Computed values

Q: What does r²SCAN+rVV10 give for HgCl2 in Pnma?
A: The formation energy per atom is -0.84 eV/atom.
Experimentally, it has a formation enthalpy of -0.7749 eV/atom (298.15 K).

Q: What does r2SCAN give for Pd2Ga3 in P-3m1?
A: The formation energy per atom is -0.54 eV/atom.

Q: What does r²SCAN+D4 give for ZrNCl in R-3m?
A: The formation energy per atom is -2.19 eV/atom.

Q: What does r2SCAN give for Y3O4I in Cmcm?
A: The formation energy per atom is -3.53 eV/atom.

Task: estimate the r2SCAN result for La2SbO2 in Cmce.
Answer: formation energy per atom -2.97 eV/atom

Task: estimate the r2SCAN result for Rb2CF6 in I-42m.
Answer: formation energy per atom -2.35 eV/atom

Q: What does PBE give for LaIr2Ga2 in P4/nmm?
A: The formation energy per atom is -0.72 eV/atom.

Q: What does PBE give for Ba2Ru in P-3m1?
A: The formation energy per atom is 0.54 eV/atom.

Q: What does r2SCAN give for Ca3SnSe4 in I4132?
A: The formation energy per atom is -1.82 eV/atom.

Task: estimate the r2SCAN result for CaBeF4 (calcium tetrafluoroberyllate) in I41/amd.
Answer: formation energy per atom -3.91 eV/atom

Task: estimate the r2SCAN result for BaPt in Pm-3m.
Answer: formation energy per atom -0.78 eV/atom

Task: estimate the rev-vdW-DF2 result for K4OBr2 in I4/mmm.
Answer: formation energy per atom -1.55 eV/atom

Task: estimate the r2SCAN result for ScNi3H in Pm-3m.
Answer: formation energy per atom -0.34 eV/atom

Task: estimate the r²SCAN+rVV10 result for RuB2-type osmium diboride.
Answer: formation energy per atom -0.23 eV/atom

Task: estimate the r2SCAN result for TiAu5Cd in Cm.
Answer: formation energy per atom -0.26 eV/atom

Task: estimate the r2SCAN result for Mo3Re2Os2C4 in R3m.
Answer: formation energy per atom -0.08 eV/atom

Q: What does r2SCAN give for Ni6InSb in P4/mmm?
A: The formation energy per atom is -0.09 eV/atom.

Q: What does r²SCAN+D4 give for NbIO6 in P21?
A: The formation energy per atom is -1.33 eV/atom.

Task: estimate the r²SCAN+rVV10 result for TlBa2TaO6 in Fm-3m.
Answer: formation energy per atom -2.75 eV/atom

Q: What does r2SCAN give for Ba2IrGa in Pmmn?
A: The formation energy per atom is -0.43 eV/atom.

Task: estimate the r2SCAN result for RuAl3 in P42/mnm.
Answer: formation energy per atom -0.52 eV/atom

Task: estimate the r²SCAN+rVV10 result for ThAuAs in Pnma.
Answer: formation energy per atom -0.86 eV/atom

Q: What does r2SCAN give for CsLaRh4Ge4 in P4/nmm?
A: The formation energy per atom is -0.72 eV/atom.

Task: estimate the r2SCAN result for Cu2MgTe2 in P-3m1.
Answer: formation energy per atom -0.36 eV/atom